Simulation summary

We ran SG4 on the Ca-Pd compound CaPd2 (Imma, no. 74) and found that its calculated band gap is 0.00 eV.
When Pb2SiC (P3m1) is calculated with DFT-HSE06, the calculated band gap is 0.00 eV.
We ran AM05 on MgCd2Zn2O5 (R3m) and found that its calculated band gap is 0.36 eV.
We ran DFT-HSE06 on ZnHg2S3 (zinc mercury sulfide) (Cc, no. 9) and found that its calculated band gap is 1.17 eV.
We ran DD-PBE0 on SrCaMgPAs (Cmc21) and found that its calculated band gap is 1.91 eV.
When BeZn4SSe4 (R3m, no. 160) is calculated with GW (G0W0@PBE), the calculated band gap is 2.79 eV.
We ran r2SCAN+rVV10 on the Ta-Co compound Ta5Co (P2/m, no. 10) and found that its calculated band gap is 0.00 eV.
When 3R-NbS2 (under +3% shear between [11-20] and [0001]) is calculated with optB86b-vdW, the calculated band gap is 0.00 eV. When unstrained NbS2 (phase not stated) is measured, the band gap is 0 eV (a metal, no gap).
We ran r2SCAN+SOC on the La-Au-Zn compound La2AuZn (Pm, no. 6) and found that its calculated band gap is 0.00 eV.
We ran WC on Nb2P3 (P-6m2) and found that its calculated band gap is 0.00 eV.
We ran DFT-HSE06 on InGaAs2 (indium gallium arsenide) (P3m1, no. 156) (lattice fixed to that of InGaSb2) and found that its calculated band gap is 0.00 eV. Experimentally, Ga0.5In0.5As (alloy) has a band gap of 0.8 eV (polycrystal, 100 K, direct, n = 5e16 to 2.5e18 cm-3, photoconductivity).
We ran DFT-PBEsol on Al3PAsSb (Cm, no. 8) (P = 1.5 GPa) and found that its calculated band gap is 0.71 eV.
We ran DFT-HSE06 on WTiO4 (tungsten titanium oxide) (Imm2, no. 44) and found that its calculated band gap is 0.00 eV.
We ran DD-r2SCANH on MgZnSSe (Pmm2, no. 25) (P = 1 GPa) and found that its calculated band gap is 3.84 eV.
When HfTiMo2 (Fm-3m) is calculated with DFT-HSE06, the calculated band gap is 0.00 eV.
When YLuPdZnO6 (R3, no. 146) is calculated with B3PW91, the calculated band gap is 3.59 eV.